First-principles data

crystal	space group	system	method	remark	result	experiment
Co9CuSn2	P-3m1	-	MACE-MPA-0 (machine-learned potential)	-	bulk elastic modulus 181 GPa	-
Ti2PtNiSi2	R3m	+2.4% uniaxial strain along [11-20]	r²SCAN	-	mean transverse strain ε_trans -0.631 %	-
Tl₂NbBr₆	C2/m, #12	-	PBEsol	-	E_form -0.99 eV/atom	-
lithium aluminum selenide (LiAlSe₂)	I-42d, #122	-	PET-MAD-S 1.6 (machine-learned potential)	-	E_form -1.27 eV/atom	-
Y₃Co₂In₄	P-6, #174	-	PET-OMat-S (machine-learned potential)	-	lowest optical-branch frequency at the BZ center (negative for an imaginary mode) 81.31 cm-1	-
chalcopyrite ZnSnAs2	I-42d	+0.75% biaxial strain in the (001) plane	N12	-	strain energy Es 0.663 meV atom⁻¹; average in-plane normal stress (+ tensile, − compressive) 0.646 GPa	-
Sc₃Rh₂Pt	P4/mmm, #123	-	PBEsol	-	bulk elastic modulus 152 GPa	-
Mn₂IrCo₂PdGa₂	P-4m2, #115	at 8 GPa	r²SCAN	doubtful: two programs disagree under PBEsol	index of refraction n for 589 nm light 3.890; extinction coefficient κ (λ = 589 nm) 2.584	-
cubic niobium-tin	-	+0.8% strain applied along the [001] axis	MACE-MPA-0 (machine-learned potential)	-	strain energy Es 0.664 meV atom⁻¹; applied uniaxial stress (σ > 0 for tension) 1.410 GPa	-
BaAu2HfSe4	I222	-	SCAN	doubtful: it includes the strain energy of another functional's geometry	E_form -1.13 eV/atom	-
ZrV₅	Cmmm, #65	-	PBEsol	-	volumetric mass density 6.652 g/cm^3; mean nearest-neighbour (NN) spacing 2.517 Å; lattice parameter a 4.361 Å; length of lattice vector b 13.04 Å; unit-cell edge length c 3.038 Å; Zr-site bond length averaged over the 14 nearest neighbours 2.889 Å	-
Fe2P-type palladium silicide	-	biaxially strained by +1% in the (10-10) plane	HISS	-	computed energy band gap 0.00 eV	unstrained Pd2Si (P-62m): band gap = 0 eV (a metal, no gap)
titanium triselenide (TiSe₃)	Cmcm, #63	biaxially strained by +2.4% in the (010) plane	LDA	-	N(E) within ~0.2 eV of EF 0.119 states/eV per atom	-
InAl₅As₄Sb₂	P3m1, #156	-	SOGGA	-	E_form -0.17 eV/atom	-
BeMnTe₂	I-42d, #122	-	r²SCAN	-	strong optical absorption onset E_onset at 10 μm⁻¹ 2.635 eV; reflectance (589 nm) 26.13 %; index of refraction n for 589 nm light 3.092; extinction coefficient κ (λ = 589 nm) 0.001; index of refraction n for 193 nm light 2.003; extinction coefficient κ (λ = 193 nm) 2.381	-
LaBiAl₂O₆	P-3m1, #164	-	DD-r2SCANH	-	computed energy band gap 3.98 eV	-
MnPd₂In	Fm-3m, #225	+3% biaxial strain parallel to (001), zero out-of-plane strain	PBEsol	-	net spin moment 1.07 μB per atom	-
Mo₂Ag₂CoAl₃	P4mm, #99	-	HISS	-	net spin moment 0.52 μB per atom	-
C₄H₁₂I₄N₂	P-1, #2	-	HSE06	without LO-TO splitting	maximum zone-center phonon frequency (no LO-TO splitting) 3227 cm-1	-
RuCu₁₁	C2/m, #12	-	r2SCAN+rVV10	-	atomic volume 11.5 A^3/atom	-
CuZn₅O₆	P3m1, #156	-	PBEsol+D3	doubtful: it includes the strain energy of another functional's geometry	E_form -1.27 eV/atom	-
Ag₅Si₃	C2/m, #12	-	r²SCAN	-	Si-site bond length averaged over the 12 nearest neighbours 2.974 Å	-
TiSn2Pt2Se10	C2/m	at 3 GPa	OFR2	-	N(E) within ~0.4 eV of EF 0.199 states/eV per atom	-
CoCuO₄	I4₁md, #109	at 4 GPa	PBEsol	-	N(E) within ~0.4 eV of EF 0.682 states/eV per atom; spin polarisation in the vicinity of the Fermi level -19.41 %; maximum local spin moment 0.889 Bohr magnetons	-
NpSO5	-	sheet, +3.6% biaxial strain in its plane	PBEsol	-	net spin moment 0.14 μB per atom	-
ZrTaGaC	P63mc	-	PBEsol	doubtful	configurational energy relative to the ordered P-3m1 structure containing 0% unlike pairs -36.55 meV atom⁻¹	-
Cu₂CdGeSeS₃	P1, #1	P1 ordering, 50% unlike pairs	MACE-MPA-0 (machine-learned potential)	-	bulk elastic modulus 60 GPa	-
Ca2ZnO3	P-3m1	-	WC	-	computed energy band gap 3.09 eV	-
bismuth indate (BiInO₃)	Pnma, #62	-	PBEsol	-	shear modulus (VRH average) 56.15 GPa; E_VRH 149.5 GPa; Poisson's ratio (Voigt–Reuss–Hill average) 0.331; longitudinal wave velocity of the polycrystalline aggregate 4.959 km/s; polycrystalline transverse sound velocity 2.493 km/s	-
GePbC	I4₁md, #109	-	PBEsol	-	N(E) within ~0.2 eV of EF 0.481 states/eV per atom	-
ordered Hf₀.₅Zr₀.₅O₂	Cmmm, #65	-	HSE06	-	E_form -3.67 eV/atom	-
trizinc diantimonide (Zn₃Sb₂)	R-3c, #167	-	r²SCAN	-	E_form 0.03 eV/atom	Zn3Sb2 (phase not stated): formation enthalpy = -30.5 kJ/mol (298 K)